{"formula": "B2 PdAl", "sg": "#221", "case": "biaxially strained by +1.6% in the (001) plane", "xc": "MS-PBEl", "remark": "doubtful: the k-mesh, or the interpolation on it, may be too coarse", "energy relative to the unstrained cell [meV/atom]": 2.000, "mean in-plane stress, positive in tension [GPa]": 2.031}
{"formula": "InAl2GaSb3As", "sg": "Pm", "case": "-1% biaxial strain in the (001) plane", "xc": "PBEsol", "energy relative to the unstrained cell [meV/atom]": 1.948, "mean in-plane stress, positive in tension [GPa]": -1.056}
{"formula": "tetragonal TiRhCu2", "sg": "#139", "case": "under uniaxial strain of -3% in the [100] direction", "xc": "MACE-MPA-0 (machine-learned potential)", "energy relative to the unstrained cell [meV/atom]": 3.008, "uniaxial stress, positive in tension [GPa]": -2.346}
{"formula": "C18H4Cl4As4S4", "sg": "P-1", "case": "+3% uniaxial strain along [001]", "xc": "r2SCAN+D4", "energy relative to the unstrained cell [meV/atom]": 1.550, "uniaxial stress, positive in tension [GPa]": 1.089}
{"formula": "Ca4SbBr5", "sg": "C2/m", "case": "+1.5% uniaxial strain along [010]", "xc": "PET-OMat-S (machine-learned potential)", "energy relative to the unstrained cell [meV/atom]": 0.916, "uniaxial stress, positive in tension [GPa]": 0.559}
{"formula": "La2Sc4As2S", "sg": "Cm", "case": "-2.4% biaxial strain in the (001) plane, other dimensions held", "xc": "PET-OMat-S (machine-learned potential)", "energy relative to the unstrained cell [meV/atom]": 12.07, "mean in-plane stress, positive in tension [GPa]": -3.498}
{"formula": "trigonal PbMg2Cl6", "sg": "#162", "case": "under +2.25% shear between [1-100] and [11-20]", "xc": "PET-OMAD-S (machine-learned potential)", "energy relative to the unstrained cell [meV/atom]": 0.593, "shear stress [GPa]": 0.341}
{"formula": "trigonal ordered MoS0.5Te1.5", "sg": "#156", "case": "biaxially strained by +3% in the (0001) plane", "xc": "LDA", "energy relative to the unstrained cell [meV/atom]": 22.61, "mean in-plane stress, positive in tension [GPa]": 5.125}
{"formula": "rhombohedral Sr2CuO2I", "sg": "#166", "case": "biaxially strained by -0.8% in the (0001) plane", "xc": "PBEsol", "energy relative to the unstrained cell [meV/atom]": 1.115, "mean in-plane stress, positive in tension [GPa]": -0.822}
{"formula": "rock-salt InP", "sg": "#225", "case": "under uniaxial strain of +2.4% in the [110] direction, other dimensions fixed", "xc": "GFN1-xTB (tight binding)", "energy relative to the unstrained cell [meV/atom]": 5.270, "uniaxial stress, positive in tension [GPa]": 3.447}
{"formula": "monoclinic La4Zn4Al3In", "sg": "#6", "case": "under uniaxial strain of -2.25% in the [100] direction", "xc": "CHGNet 0.3.0 (machine-learned potential)", "energy relative to the unstrained cell [meV/atom]": 0.720, "uniaxial stress, positive in tension [GPa]": -0.421}
{"formula": "BiAlB2O6", "sg": "C2", "case": "+2.25% shear strain between [100] and [010]", "xc": "SevenNet-l3i5 (machine-learned potential)", "remark": "doubtful: it relaxed to a cell whose proportions differ from the given one's by over 8%", "energy relative to the unstrained cell [meV/atom]": 0.769, "shear stress [GPa]": 0.718}
{"formula": "monoclinic AgCdGaTe2Se", "sg": "#9", "case": "biaxially strained by +3% in the (100) plane", "xc": "PBEsol", "energy relative to the unstrained cell [meV/atom]": 13.24, "mean in-plane stress, positive in tension [GPa]": 2.417}
{"formula": "LiMgLa2Ru2Si4", "sg": "C222", "case": "+3% biaxial strain in the (001) plane", "xc": "SevenNet-l3i5 (machine-learned potential)", "energy relative to the unstrained cell [meV/atom]": 13.11, "mean in-plane stress, positive in tension [GPa]": 3.792}
{"formula": "trigonal Hf2CN4", "sg": "#164", "case": "biaxially strained by +1% in the (0001) plane", "xc": "HSE06", "remark": "doubtful", "energy relative to the unstrained cell [meV/atom]": 2.450}
{"formula": "GaAlPSb", "sg": "P3m1", "case": "+3.38% shear strain between [0001] and [11-20]", "xc": "LDA", "energy relative to the unstrained cell [meV/atom]": 2.540, "shear stress [GPa]": 1.010}